| crystal | space group | functional | formation energy [eV/atom] |
|---|---|---|---|
| tetragonal NaTe2Tl | I4/mcm | r²SCAN+rVV10 | -0.51 |